Calculated properties

- gas-phase reaction HfCp2(OiPr)2 → HfCp2(OH)(OiPr) + propene: ωB97M(2)//PBE0-D3(BJ) (remark: not checked against measurements) activation enthalpy at 298 K (one step) 262.4 kJ/mol
- TiCl₂(a) → TiCl(a) + Cl(a) on the Si-terminated (111) face of TiSi₂, Strukturbericht C54: RPBE//rev-vdW-DF2 (remark: this method puts whole depositions too far uphill) reaction energy (each species adsorbed separately) 0.03 eV
- SiH₄(a) → SiH₃(a) + H(a) on the Ru(0001) surface with a preadsorbed oxygen density of 7.9 atoms/nm², 1.02 nm² surface supercell: harmonic transition-state theory on optB88-vdW//rev-vdW-DF2 (remark: the same calculation in rev-vdW-DF2 missed its lab check on clean surfaces' barriers) log10 of the backward rate constant in s⁻¹ (300 °C, per site at unit coverages) 12.8, log10 of the reaction probability per collision from the gas (300 °C, if the layer doesn't block it) 0.0
- gaseous LaCl2(OiPr), name: dichloro(isopropoxo)lanthanum: ωB97M-V//ωB97X-D3(BJ) O 2p share of the orbital emptied by vertical ionization 61 %, C 2p share of the orbital emptied by vertical ionization 15 %, Cl 3p share of the orbital emptied by vertical ionization 9 %, H 1s share of the orbital emptied by vertical ionization 8 %, root-mean-square radius of the orbital emptied by vertical ionization 1.9 Å
- pristine Cu(111), reaction Ru(tmm)(CO)3 → Ru(tmm)(CO)2* + CO* (Ru(tmm)(CO)3 = tricarbonyl(trimethylenemethane)ruthenium) at a full inhibitor layer of benzenethiol (bound by PhSH → C6H5S* + ½ H2; 5.4 per nm²), supercell area 1.48 nm², p_gas = 10 Pa: transition-state theory on optB88-vdW//r²SCAN+rVV10 (remark: not checked against measurements; a surface atom is drawn up, over an unknown barrier; from a constrained structure, not a true saddle; the final products' energy is unknown; with estimated vibrations) log10 of the net rate per site in s⁻¹, ignoring competing reactions (150 °C) -26.7, log10 of the net rate per site in s⁻¹, ignoring competing reactions (250 °C) -21.7, log10 of the net rate per site in s⁻¹, ignoring competing reactions (350 °C) -18.3
- Mo(110) slab, initially bare, with S surface coverage of 10.7 atoms per square nanometre, surface unit cell of 0.84 nm²: RPBE//r²SCAN+rVV10 (remark: r2SCAN+rVV10 missed its lab check on level shifts) work function 4.98 eV, change in work function from the unmodified surface 0.60 eV
- fourth transition state in the aqueous cleavage of the Si-Sn bond of SiF3-SnH3 (a cluster model of SiGeSn) by OH⁻, 3 further explicit waters, etchant at 1 mol/L, associative path; at this point: H transfer: B3LYP-D4/C-PCM Si-Sn distance (bond to the leaving group) 4.713 Å, magnitude of the imaginary frequency 398 cm-1
- amorphous SiO₂ with 4.1×10¹⁴ OH/cm², pentakis(dimethylamido)tantalum adsorbed on a full inhibitor layer of bis(dimethylamino)dimethylsilane (bound by SiMe2(NMe2)2 + H* → SiC4H12N* + C2H7N; 2.1 per nm²), less one molecule per cell,, supercell area 1.45 nm², p_gas = 10 Pa: transition-state theory on optB88-vdW//r²SCAN+rVV10 (remark: not checked against measurements; one patch of a glass that a learned potential made; the reference layer relaxed to a lower form; the slab has a lower form; with estimated vibrations) log10 of the equilibrium fractional coverage by the intact molecule, ignoring reactions (250 °C) -5.0
- amorphous InGaZnO₄ with an O vacancy, quenched at a rate of 270 K/ps, simulation cell of 168 atoms, sample ID 4: DD-PBE0 (remark: a learned potential made the glass; not checked against measurements; corrected for the glass's own relaxation) long-range migration barrier from the deepest site (charge +2) 1.85 eV
- reaction Mo(N(CH3)2)4(NH2)* → Mo(N(CH3)2)4(NH)* + H* on Mo/N-terminated β-Mo2N(001): harmonic transition-state theory on r²SCAN+rVV10//rev-vdW-DF2 (remark: the same calculation in rev-vdW-DF2 missed its lab check on barriers) log10 of the backward rate constant in s⁻¹ (300 °C, per site at unit coverages) -1.8
- NO adsorbed on Ir(111): detailed balance with unit sticking on RPBE//rev-vdW-DF2 (remark: the same calculation in rev-vdW-DF2 missed its lab check on binding energies) log10 of the desorption rate constant in s⁻¹ (200 °C) 0.9, log10 of the desorption rate constant in s⁻¹ (300 °C) 3.7, log10 of the desorption rate constant in s⁻¹ (400 °C) 5.6
- substitutional Zn at the Ni site 1.7 Å below the Ni/Si-terminated NiSi(111) surface, axis convention b < a < c: BEEF-vdW on rescaled rev-vdW-DF2 geometries (remark: the same calculation in rev-vdW-DF2 missed its lab check on pure metals; metastable, as the impurity lies lower away from the site) substitution energy (Zn taken from solid Zn, Ni returned to ferromagnetic solid Ni) 1.69 eV, segregation energy (from the like site 4.0 Å deep, negative if this site is favored) -0.32 eV